Formula  Symmetry  Method  Band gap Eg including spin-orbit coupling (r2SCAN) [eV]
Sc3O7P  R3m, No. 160  r2SCAN+SOC  5.29
Ag3LiRb2F12  R-3, No. 148  r2SCAN+SOC  2.03
NZP  R-3c, No. 167  r2SCAN+SOC  4.98
Ga2Ca3O6  I4/mmm, No. 139  r2SCAN+SOC  2.24
UO2(H2PO2)2·H2O  P21/c  r2SCAN+SOC  2.56
C11H10F2O2  P-1, No. 2  r2SCAN+SOC  2.62
ordered Ba0.5Ca0.5I2  P2/m, No. 10  r2SCAN+SOC  3.43
PbLi2Cl4  I-42d, No. 122  r2SCAN+SOC  3.31
C10H12N2O4Zn  P2/c, No. 13  r2SCAN+SOC  3.69
K3LiCe2S6  C2/m  r2SCAN+SOC  1.46
C16H20FeLiN  P-1, No. 2  r2SCAN+SOC  3.05
Sc3TeCl7  P3m1  r2SCAN+SOC  2.29